DFT results

[PBEsol] L12 AuCu3 (space group Pm-3m), Y substituting for Au, 1 in 8: mean density of states in a window of roughly ±0.4 eV centred on EF = 0.320 states/eV per atom
[r2SCAN] C3HfN3Nb5 (space group P3m1), neutral vacancy on the nitrogen sublattice (site 1 of 3), 48-atom cell, from the pure elements: energy of formation = 3.14 eV
[LDA] BiInSb2Te6 (space group Pm), isolated sheet, 2 layers (remark: doubtful): electron affinity (EA) = 4.84 eV
[rVV10] HfPt2Se3Te3 (space group Cm), sheet, 1 layer (remark: doubtful): E_vac − E_VBM = 4.72 eV
[PBEsol] Sn4TaTi (space group I4/mcm), vanadium on the tantalum site, 1 in 4: substitutional energy = -0.09 eV
[r2SCAN] AuZr3 (space group P4/mmm), (110) slab, 4.5 Å film: computed E_gap = 0.00 eV; vs lab value: bulk AuZr3 (Pm-3n): band gap = 0 eV (a metal, no gap)
[r2SCAN] ordered Ca2Al1.5Ga0.5O5 (space group Cm): atomic volume = 11.5 Å3/atom
[PBEsol] ordered LaAs0.5Sb0.5 (space group P63/mmc), (11-20) slab, 6.6 Å film: electron affinity (EA) = 3.39 eV
[LDA] C2GaSnZr4 (space group P-6m2) (remark: doubtful: it includes the strain energy of another functional's geometry): formation enthalpy = -0.84 eV per atom
[HSE06] CdCsF5KRb (space group Imm2) (remark: doubtful: it includes the strain energy of another functional's geometry): enthalpy of mixing ΔH_mix from the Immm end members CsK2CdF5 and CsRb2CdF5 = 2.558 meV per atom
[SevenNet-0 (machine-learned potential)] Cu2Pt (space group I41/amd), (001) slab, 16.7 Å film: specific surface energy = 1.72 J/m^2
[PBEsol+U] BeZnTe2 (space group Pna21), (010) surface, 8.2 Å film: computed minimum direct band gap = 2.542 eV
[PBEsol] LaPt2SiZn (space group P4/nmm): mean density of states in a window of roughly ±0.4 eV centred on EF = 0.690 states/eV per atom
[LDA] O6Pb2RuSc (space group P21/c) (remark: not the ground state): mean density of states in a window of roughly ±0.4 eV centred on EF = 0.480 states/eV per atom, spin polarization P close to the Fermi level = 2.29 %, largest atomic spin magnetic moment = 0.858 μB
[WC] NiPdSnTi (space group F-43m), (110) slab, 4.4 Å film: work function = 4.19 eV
[r2SCAN] KNaSn2Cl6 (space group R3), neutral Na-on-Sn antisite (6-fold site), 30-atom cell: total magnetic moment per cell = 1 μB, largest atomic spin magnetic moment = 0.289 μB
[N12] AgCo4Ta (space group F-43m), neutral silver-on-tantalum antisite defect, 24-atom cell, from the pure elements (remark: doubtful: it includes the strain energy of another functional's geometry): energy of formation = 2.18 eV
[r2SCAN] MoTaV8 (space group C2/m): mean interatomic distance between vanadium and its 8 nearest neighbouring atoms = 2.623 Å, mean interatomic distance between tantalum and its 8 nearest neighbouring atoms = 2.675 Å
[LDA] CoAu2Zn5 (space group I4/mmm), (100) surface, 7.9 Å film: work function = 4.33 eV
[PET-OMat-S (machine-learned potential)] NiAs-type zirconium monotelluride: single-crystal elastic constant C44 = 100.2 GPa, isotropic Poisson ratio (VRH) = 0.241, speed of sound (longitudinal, polycrystalline) = 4.855 km s⁻¹, vt (polycrystal) = 2.838 km s⁻¹, θD from the mean sound velocity = 324.6 K
[r2SCAN] Al2Cu2NiPtTi2 (space group P-4m2), neutral titanium-on-nickel antisite defect, 32-atom cell: spin polarization P close to the Fermi level = -3.48 %
[r²SCAN+D3(BJ)-ATM] CdIn2O4 (cadmium indium oxide) (space group I41/amd), sodium on the cadmium site, 1 in 4: substitutional energy = 1.31 eV
[r2SCAN] Cs3Ag2I (space group C2/c): atomic volume = 56.8 Å3/atom
[PBEsol] B2PTa5 (space group Fmmm), neutral vacancy on the tantalum sublattice (4-fold site), 32-atom cell, from the pure elements: energy of formation = 3.13 eV